| Formula | System | Theory | Remark | Result |
|---|---|---|---|---|
| Al₂SiO₅ in the amorphous state | reaction Si-O + H2 → Si-H + H-O of one molecule with one Si-O bond, at one 1.57 Å bond chosen for a low-energy saddle point, where the Si under attack has 4 O neighbours and the leaving O has 1 Si and 1 Al, its other bond lying at 147° to this one | PBE0-D3(BJ) on r²SCAN+rVV10 geometries | a learned potential made the glass; the attacked bond doesn't fully break | theoretical HOMO–LUMO gap of the product cell at Γ 5.83 eV |
| La₂Hf₂O₇ in the amorphous state | reaction La-O + NH3 → La-NH2 + H-O of one molecule with one La-O bond, for one 2.43 Å bond chosen for a low-energy transition state, attacked La bonded to 5 O, leaving O bonded to 1 Hf and 2 La at 118° and 129° to that bond | PBE0-D3(BJ) on r²SCAN+rVV10 geometries | a learned potential made the glass; the attacked bond doesn't fully break | theoretical transition-state band gap at Γ 6.10 eV; theoretical HOMO–LUMO gap of the product cell at Γ 5.97 eV |
| TiSi₂O₆ in the amorphous state | reaction Ti-O + NH3 → Ti-NH2 + H-O of one molecule with one Ti-O bond, one typical bond, r = 1.79 Å, θ(Ti–O–Ti) = 120°, nearest neighbors of attacked Ti: 5 O, of leaving O: 2 Ti | PBE0-D3(BJ) on r²SCAN+rVV10 geometries | a learned potential made the glass | theoretical Γ-point band gap of the cell before the molecule is introduced 5.93 eV; theoretical cell bandgap at the Γ point with the molecule adjacent, prior to reaction 5.55 eV |
| GeSe₂ in the amorphous state | reaction Ge-Se + H2S → Ge-SH + H-Se of one molecule with one Ge-Se bond, one bond chosen for product stability, 2.38 Å long, coordination 4 Se at the attacked Ge and 2 Ge at the leaving Se, angle at that Se 81° | PBE0-D3(BJ) on r²SCAN+rVV10 geometries | a learned potential made the glass | theoretical Γ-point band gap of the cell before the molecule is introduced 2.25 eV; theoretical cell bandgap at the Γ point with the molecule adjacent, prior to reaction 2.24 eV; theoretical transition-state band gap at Γ 2.23 eV; theoretical HOMO–LUMO gap of the product cell at Γ 2.22 eV |
| Si₂N₂O in the amorphous state | reaction Si-N + HCl → Si-Cl + H-N of one molecule with one Si-N bond, one site chosen for a low-lying product: 1.87 Å bond, attacked Si with 1 O and 3 N neighbors, leaving N with 3 Si neighbors, angles to the bond 89° and 153° | PBE0-D3(BJ) on r²SCAN+rVV10 geometries | a learned potential made the glass | theoretical Γ-point band gap of the cell before the molecule is introduced 4.96 eV; theoretical cell bandgap at the Γ point with the molecule adjacent, prior to reaction 4.95 eV; theoretical transition-state band gap at Γ 5.06 eV; theoretical HOMO–LUMO gap of the product cell at Γ 5.14 eV |
| H₁₂Si₁₀₈ model of a-Si:H with 10% H | reaction Si-H + NH3 → Si-NH2 + H2 of one molecule with one Si-H bond, one 1.5 Å Si–H bond picked for a low transition state, attacked Si bonded to H at 1.50 Å and Si at 2.35, 2.36 and 2.38 Å, leaving H bonded to 1 Si | PBE0-D3(BJ) on r²SCAN+rVV10 geometries | a learned potential made the glass; the highest of 2 saddles | theoretical transition-state band gap at Γ 1.65 eV |
| GeSe in the amorphous state | reaction Ge-Ge + H2S → Ge-SH + H-Ge of one molecule with one Ge-Ge bond, attack at Ge bearing 3 Se and 1 Ge, leaving Ge bearing 2 Se and 2 Ge at 95°, 100° and 168° to the reacting bond, one 2.59 Å bond chosen for low transition-state energy | PBE0-D3(BJ) on r²SCAN+rVV10 geometries | a learned potential made the glass | theoretical Γ-point band gap of the cell before the molecule is introduced 1.92 eV; theoretical cell bandgap at the Γ point with the molecule adjacent, prior to reaction 1.80 eV; theoretical HOMO–LUMO gap of the product cell at Γ 1.86 eV |
| InGaZnO₄ in the amorphous state | reaction In-O + HBr → In-Br + H-O of one molecule with one In-O bond, one representative bond of length 2.19 Å between the attacked In (bound to 6 O) and the departing O (bound to 4 In, at 108°, 112° and 139° to the bond) | PBE0-D3(BJ) on r²SCAN+rVV10 geometries | a learned potential made the glass | theoretical Γ-point band gap of the cell before the molecule is introduced 3.42 eV |
| borophosphosilicate glass with three B and two P to 14 Si (modelled as Si28B6P4O75) | reaction P=O + HCl → P(Cl)-OH of one molecule with one P=O bond, at one 1.45 Å bond picked as typical, with the attacked P bonded to O at 1.45, O at 1.56, O at 1.56 and O at 1.58 Å, and the double bond's O to 1 P | r²SCAN+rVV10 | the glass is a bond-switching model | theoretical Γ-point band gap of the cell before the molecule is introduced 5.71 eV; theoretical cell bandgap at the Γ point with the molecule adjacent, prior to reaction 5.70 eV; theoretical transition-state band gap at Γ 4.70 eV; theoretical HOMO–LUMO gap of the product cell at Γ 5.23 eV |
| amorphous Ta2O5 | reaction Ta-O + HBr → Ta-Br + H-O of one molecule with one Ta-O bond, at one 2.01 Å bond picked for a low transition state, with the attacked Ta bonded to 5 O, and the leaving O to 3 Ta at angles of 100° and 141° to the bond | PBE0-D3(BJ) on r²SCAN+rVV10 geometries | a learned potential made the glass | theoretical Γ-point band gap of the cell before the molecule is introduced 5.52 eV; theoretical cell bandgap at the Γ point with the molecule adjacent, prior to reaction 4.92 eV |
| Zr₂Al₂O₇ in the amorphous state | reaction Zr-O + HBr → Zr-Br + H-O of one molecule with one Zr-O bond, at a representative 2.19 Å Zr–O bond, with the attacked Zr coordinated by 7 O, and the leaving O by 1 Al and 3 Zr at 101°, 105° and 114° to that bond | PBE0-D3(BJ) on r²SCAN+rVV10 geometries | a learned potential made the glass; the highest of 2 saddles; the attacked bond doesn't fully break | theoretical transition-state band gap at Γ 5.56 eV |
| a-BN with sp² hybridization | reaction B-N + HBr → B-Br + H-N of one molecule with one B-N bond, single typical site: bond length 1.46 Å, B under attack with 3 N neighbors, departing N with 3 B neighbors and angles to the bond of 121° and 129° | PBE0-D3(BJ) on r²SCAN+rVV10 geometries | the glass is a bond-switching model; the molecule splits at another bond first; the attacked bond doesn't fully break | theoretical HOMO–LUMO gap of the product cell at Γ 4.14 eV |
| amorphous Zn2SiO4 | reaction Zn-O + CH3OH → Zn-OCH3 + H-O of one molecule with one Zn-O bond, at one 3.34 Å bond picked for a low transition state, with the attacked Zn bonded to 3 O, and the leaving O to 1 Si and 2 Zn at angles of 65°, 113° and 139° to the bond | PBE0-D3(BJ) on r²SCAN+rVV10 geometries | a learned potential made the glass | theoretical Γ-point band gap of the cell before the molecule is introduced 4.80 eV |
| As₂Se₃ in the amorphous state | reaction Se-Se + HCl → Se-Cl + H-Se of one molecule with one Se-Se bond, at one typical 2.35 Å bond, attacked Se bonded to 1 Se and 1 As, leaving Se bonded to 1 Se and 1 As at 103° to the bond | PBE0-D3(BJ) on r²SCAN+rVV10 geometries | a learned potential made the glass | theoretical Γ-point band gap of the cell before the molecule is introduced 2.62 eV; theoretical cell bandgap at the Γ point with the molecule adjacent, prior to reaction 2.56 eV; theoretical transition-state band gap at Γ 1.72 eV; theoretical HOMO–LUMO gap of the product cell at Γ 2.57 eV |
| Nb₂O₅ in the amorphous state | reaction Nb-O + H2S → Nb-SH + H-O of one molecule with one Nb-O bond, one bond selected for low ETS, r = 3.39 Å, CN(attacked Nb) = 5 O, CN(leaving O) = 2 Nb, θ(Nb–O–Nb) = 113° and 134° relative to the bond | PBE0-D3(BJ) on r²SCAN+rVV10 geometries | a learned potential made the glass; the attacked bond doesn't fully break; a higher saddle may lie on the way | theoretical transition-state band gap at Γ 4.29 eV |
| Ga₂O₃ in the amorphous state | reaction Ga-O + NH3 → Ga-NH2 + H-O of one molecule with one Ga-O bond, single typical site: bond length 2.01 Å, Ga under attack with 6 O neighbors, departing O with 3 Ga neighbors and angles to the bond of 112° and 136° | PBE0-D3(BJ) on r²SCAN+rVV10 geometries | a learned potential made the glass; a higher saddle may lie on the way | theoretical transition-state band gap at Γ 4.29 eV |
| organosilicate glass (SiCOH) with one methyl group to three Si (modelled as Si30C10O55H30) | reaction Si-O + H2S → Si-SH + H-O of one molecule with one Si-O bond, at one 1.62 Å bond picked as typical, with the attacked Si bonded to 4 O, and the leaving O to 2 Si at an angle of 136° to the bond | PBE0-D3(BJ) on r²SCAN+rVV10 geometries | the glass is a bond-switching model | theoretical Γ-point band gap of the cell before the molecule is introduced 8.00 eV; theoretical cell bandgap at the Γ point with the molecule adjacent, prior to reaction 6.63 eV; theoretical HOMO–LUMO gap of the product cell at Γ 6.44 eV |
| HfSiO₄ in the amorphous state | reaction Hf-O + CH3OH → Hf-OCH3 + H-O of one molecule with one Hf-O bond, for a single typical 2.11 Å bond, target Hf 6-fold coordinated by O, leaving O attached to 1 Si and 2 Hf at 92° and 135° to the bond | r²SCAN+rVV10 | a learned potential made the glass | theoretical Γ-point band gap of the cell before the molecule is introduced 4.64 eV; theoretical cell bandgap at the Γ point with the molecule adjacent, prior to reaction 4.79 eV |
| a-SiOₓ (x = 1.75, Si₄₀O₇₀ model) | reaction Si-Si + H2 → Si-H + H-Si of one molecule with one Si-Si bond, at one representative 2.35 Å bond, attacked Si coordinated to 3 O and 1 Si, leaving Si coordinated to 3 O and 1 Si at 105°, 112° and 116° to that bond | r²SCAN+rVV10 | the glass is a bond-switching model | theoretical Γ-point band gap of the cell before the molecule is introduced 5.02 eV; theoretical cell bandgap at the Γ point with the molecule adjacent, prior to reaction 5.02 eV; theoretical transition-state band gap at Γ 4.19 eV; theoretical HOMO–LUMO gap of the product cell at Γ 5.02 eV |
| amorphous TiO2 | reaction Ti-O + HCl → Ti-Cl + H-O of one molecule with one Ti-O bond, at one 2.02 Å bond picked as typical, with the attacked Ti bonded to 6 O, and the leaving O to 3 Ti at angles of 101° and 138° to the bond | PBE0-D3(BJ) on r²SCAN+rVV10 geometries | a learned potential made the glass; the molecule splits at another bond first; the attacked bond doesn't fully break | theoretical HOMO–LUMO gap of the product cell at Γ 4.91 eV |
| amorphous TeO2 | reaction Te-O + NH3 → Te-NH2 + H-O of one molecule with one Te-O bond, at one 1.99 Å bond picked as typical, with the attacked Te bonded to 4 O, and the leaving O to 2 Te at an angle of 126° to the bond | r²SCAN+rVV10 | a learned potential made the glass; a higher saddle may lie on the way | theoretical transition-state band gap at Γ 2.97 eV |
| ZnSnO₃ in the amorphous state | reaction Zn-O + HF → Zn-F + H-O of one molecule with one Zn-O bond, one representative bond of length 1.99 Å between the attacked Zn (bound to 4 O) and the departing O (bound to 4 Zn, at 90°, 109° and 113° to the bond) | PBE0-D3(BJ) on r²SCAN+rVV10 geometries | a learned potential made the glass; the molecule falls apart with no barrier | theoretical HOMO–LUMO gap of the product cell at Γ 3.11 eV |
| low-density SiO₂ glass | reaction Si-O + NH3 → Si-NH2 + H-O of one molecule with one Si-O bond, one bond selected for low TS and product energies, r = 1.63 Å, CN(attacked Si) = 4 O, CN(leaving O) = 2 Si, angle at the leaving atom 160° | PBE0-D3(BJ) on r²SCAN+rVV10 geometries | the glass is a bond-switching model | theoretical Γ-point band gap of the cell before the molecule is introduced 8.24 eV; theoretical cell bandgap at the Γ point with the molecule adjacent, prior to reaction 7.57 eV; theoretical transition-state band gap at Γ 7.01 eV; theoretical HOMO–LUMO gap of the product cell at Γ 7.43 eV |
| Hf₂Si₂O₅N₂ in the amorphous state | reaction Si-O + NH3 → Si-NH2 + H-O of one molecule with one Si-O bond, one typical site, d(Si–O) = 1.59 Å, ∠Si–O–Hf = 129°, attacked Si coordination 4 O, leaving O coordination 1 Si + 1 Hf | r²SCAN+rVV10 | a learned potential made the glass | theoretical Γ-point band gap of the cell before the molecule is introduced 3.65 eV; theoretical cell bandgap at the Γ point with the molecule adjacent, prior to reaction 3.77 eV; theoretical HOMO–LUMO gap of the product cell at Γ 3.64 eV |